Computed values

At the rev-vdW-DF2 level, HfCp(NMe2)3 adsorbed on bare Co(0001) (intact molecule, surface coverage 0.68 nm^-2) (remark: the program warned about an electronic state) shows a shortest bond from adsorbate N to surface Co of 2.12 Å.